Simulation summary

GGA-PBEsol predicts that an SnS-type monolayer of SiGeTe2 (Si and Te above, Ge and Te below) (in a form with the polar displacement turned along the zigzag axis, on the polar form's lattice) (remark: not checked against measurements; the gap closes, so it's sensitive to the k-mesh) has an energy measured from that of the polar phase of 13.91 meV per 4-atom cell.

r²SCAN gives a bromine interstitial in dinickel silicide (Pnma, No. 62) (most stable site, Br takes a site of Si and pushes that atom out, Br next to 9 Ni and 1 Si, host Si/Ni displaced off the lattice sites) (remark: rough, from a coarse k-mesh) a relaxation volume of 28.8 Å^3.

LAK with a full core hole on r2SCAN geometries gives an O atom (neighbours Ga at 1.91 Å (which has 6 O), Zn at 1.99 Å (5 O), In at 2.10 Å (6 O)) in amorphous InGaZnO_x (In/Ga/Zn molar ratio 1/4/1) (quenched, defect-free, sample ID 4, 1 eV broadening applied, energy calibrant: measured ZnO peak) (remark: such values missed their lab check; a learned potential made the glass) an O K-edge absorption onset at a cross section of 0.25 Mb of 531.70 eV, an intensity-weighted mean energy of the O K-edge absorption (528–548 eV) of 538.56 eV, an oxygen K-edge absorption peak energy (1st of 2 peaks) of 534.0 eV and an O K-edge absorption peak energy (2nd of 2 peaks) of 537.6 eV.

PBEsol ΔSCF on HSE06 geometries gives a Hf atom (bonded to 7 O at 1.95 to 2.48 Å; 2.5 Å from the defect's centre; 4.7 Å into the amorphous HfO2 from the SiO2/HfO2 interface nearest the channel's upper face) at an O vacancy (charge +2; 4.5 Å into the amorphous HfO2 from the SiO2/HfO2 interface nearest the channel's upper face) in a stack of film of HfO₂ on SiO₂-covered Si(001) (remark: atoms' shifts narrowly missed their lab check; one small model of the interface; includes a wider rearrangement of the stack; a final state kept from drawing electrons into an empty level; the frozen core made Hf's shifts 21% too large in test molecules) a Hf 4f binding energy shift relative to the average inside the defect-free amorphous HfO₂ of -0.12 eV, a Hf 4f initial-state shift with respect to the average binding energy in the interior of the amorphous HfO₂ without the defect of -0.07 eV and a final-state term in ΔE_B(Hf 4f), taking the interior mean of the defect-free amorphous HfO₂ as zero of -0.05 eV.

r2SCAN+rVV10 gives perovskite KNbO3 ((110) film at +2% biaxial strain, space group Cm, pseudocubic axes a ≤ b) (remark: not checked against measurements; functionals give different space groups; one mode may be slightly unstable) a site-averaged Nb polar displacement δ_a of 0.109 Å, a mean Nb polar displacement along the b axis of 0.111 Å and an average polar shift of Nb in the c direction of 0.159 Å.

LAK on r2SCAN geometries predicts that a Zn atom (bonded to 4 O; 3.41 Å from the defect) at interstitial H (charge -1; as a hydroxyl; nearest metals Ga at 2.6 Å, Ga at 2.7 Å, In at 2.7 Å, In at 2.8 Å and In at 3.2 Å) in amorphous In-Ga-Zn oxide (In:Ga:Zn = 3:1:1) (remark: such values missed their lab check; a learned potential made the glass; metals trap two of the electrons, and in HSE06 such forms are almost never as stable as charge +1) has a ⁶⁷Zn NQCC (C_Q) of 39.8 MHz.

r2SCAN+rVV10 on rev-vdW-DF2 geometries gives an ordered monolayer of the alkyne C14H26 (R-C≡CH → RCC* + ½ H2, R = dodecyl) on bare RuAl(110) surface (grafting density 3.19 molecules/nm², 2 per simulation cell) (remark: not checked against measurements; r2SCAN+rVV10's magnetism here may be an artefact) an average reaction energy per adsorbate (uncoated surface and gas as reference, negative = favourable) of -3.30 eV and a substrate work function before coating of 4.82 eV.

HSE06//r2SCAN+rVV10 predicts that HF adsorbed at 4.1 nm⁻² on fluorinated bixbyite Y₂O₃(111) bearing 3.1 bridge-bonded F per nm² (lateral cell area of 1.94 nm²) (remark: a rebuilt layer, which a real surface needn't reach) has a vacuum level offset between the modified and unmodified surfaces (modified minus unmodified), referenced to the bulk-like region of the slab of -1.00 eV.

r2SCAN+rVV10 gives N₂O on the fluorinated anatase TiO₂(101) surface, terminal F 5.2 nm⁻², bridging F 5.2 nm⁻² (adsorbed without dissociation, 0.86/nm²) a shortest non-bonded adsorbate O to surface Ti distance of 3.69 Å, a largest Δr(N–O) upon adsorption of 0.003 Å and a maximum change in N–N bond length upon adsorption of -0.001 Å.

r²SCAN predicts that interstitially incorporated Mo in amorphous Y₂O₃ (charge state 0, ground-state site in each structural model, averaged over models) (remark: a learned potential made the glass; charge or spin leaves the guest in some cells) has a Mo Bader charge of 0.56 e and a net spin magnetization of 2 μB.

rev-vdW-DF2 predicts that O2 adsorbed on Ru(0001) precovered with 1.9 (MeCp) per nm² (1.59 nm² cell) (remark: this method missed its lab check on clean surfaces; an adsorbed state may be short-lived) has a chemisorption or physisorption energy (negative if bound) of -2.21 eV.

PBEsol on HSE06 geometries gives a substitutional oxygen impurity at the phosphorus site paired with a substitutional sulfur impurity at the phosphorus site in zincblende gallium phosphide (F4̄3m, No. 216) (charge +1, spin 1/2, about Cs symmetry, nucleus: S with 4 Ga at 2.42 to 2.46 Å, part of the defect, 2.46 Å from the atom with the most spin) (remark: this charge is never the stable one; the isotropic part lacks core polarization) an A_iso(³³S) of 19.2 MHz and a dipolar part T of the ³³S hyperfine tensor (A∥ = A_iso + 2T) of 3.86 MHz.

r2SCAN ΔSCF on r2SCAN+rVV10 geometries predicts that a surface Si atom (bonded to 2 Si, and to In of the adsorbate; 0.8 Å above the adsorbate-free surface's top heavy atom) beside reacted InMe3 (split into CH3In (on Si) and 2 × CH3 (on Si)) on bare Si(111) reconstructed 2×2 with adatoms and rest atoms (adsorbed at a surface density of 0.65 × 10¹⁴ per cm²) (remark: its lab check passed, but had no case like this; the real surface's full reconstruction is left out; other products may be lower) has a Si 2p3/2 core-level binding energy (CLBE, from the surface's pre-adsorption vacuum level, aligned to one measured peak) of 103.43 eV, a Si 2p3/2 relative binding energy (substrate line set to zero) of -0.65 eV, an initial-state contribution to the Si 2p3/2 core-level shift relative to the substrate peak of -0.45 eV and a final-state contribution to the Si 2p3/2 core-level shift relative to the substrate peak of -0.20 eV.

r2SCAN+rVV10 on r2SCAN geometries predicts that cleavage through a sheet of Si on Ge sites in the (100) plane of Ge (Fd-3m) (1.55 Si per nm² or 1 per 4 primitive cells of the plane, neutral cell, cut between atomic planes 1.42 Å apart) (remark: not checked against measurements) has a change in unrelaxed cleavage energy per Si atom with respect to the pristine crystal of 0.51 eV, a maximum traction under rigid separation (estimated at the r2SCAN peak-traction opening) of 25.3 GPa and a relative change in peak traction compared with the pure crystal, estimated at the r2SCAN peak opening of 3.9 %.

HSE06 gives Hf on Al's site next to Si on Al's site in alpha-Al2O3 (R-3c) (charge -1, spin 1/2, about C3 symmetry, nucleus: O with 4 Al at 1.83 to 1.99 Å, 4.14 Å from the atom with the most spin, mean of 3 alike) (remark: this charge is never the stable one) a ¹⁷O Fermi contact term of -5.61 MHz, a uniaxial hyperfine constant b of the oxygen-17 nucleus (A∥ = a + 2b) of -0.49 MHz, an oxygen-17 quadrupole coupling constant (QCC) of 2.14 MHz, an asymmetry parameter of the electric-field-gradient (EFG) tensor of 0.89, a site spin magnetisation (Voronoi-cell integration) of 0.003 electrons and a s-projected spin magnetization within the atom's PAW sphere of 0.001 electrons.

DD-r2SCAN gives Ta on Hf's site next to Y on Hf's site in monoclinic HfO2 (P21/c) (in its lowest form at each charge) (remark: the supercell may bias an open shell's anisotropy; not checked against measurements) a linear strain dependence of the formation energy under in-plane biaxial tension on (001), defect charge -1, Fermi level pinned at the valence band edge of -121 meV/% and a formation energy strain slope, uniaxial tension ∥ [100], q = -1, E_F − E_VBM = 0 of -81 meV/%.